Calculated properties

compound; case; method; remark; bond dissociation energy at 0 K [eV]
gas-phase dissociation AlMe2(OSiMe3) → AlMe(OSiMe3) + CH3; -; CCSD(T)//ωB97X-D3(BJ); not checked against measurements; 3.54
the gas-phase dissociation Fe(iPr-amd)2 → Fe(iPr-amd) + iPr-amd; iPr-amd: N,N'-diisopropylacetamidinato; ωB97M-V//ωB97X-D3(BJ); "not checked against measurements; a ground state's spin is unsure"; 4.45
gas-phase dissociation TeH(NEt2) → TeH + NEt2; -; r²SCAN-D4//ωB97X-D3(BJ); not checked against measurements; 1.40
gas-phase dissociation SbPhCl2 → SbCl2 + Ph; -; CCSD(T)//ωB97X-D3(BJ); not checked against measurements; 2.97
the gas-phase dissociation ScCl3(PMe3) → ScCl3 + PMe3; -; ωB97M-V//ωB97X-D3(BJ); not checked against measurements; 1.54
gas-phase dissociation YEt2(OH) → YEt(OH) + C2H5; -; B2GP-PLYP-D3(BJ)//ωB97X-D3(BJ); not checked against measurements; 2.62
removal of C₂H₄ from gaseous ZrCl₄(C₂H₄) to leave ZrCl₄; -; CCSD(T)//ωB97X-D3(BJ); not checked against measurements; 0.19
the gas-phase dissociation GaCl2(hmds) → GaCl2 + hmds; hmds: bis(trimethylsilyl)amido; r²SCAN-D4//ωB97X-D3(BJ); not checked against measurements; 3.70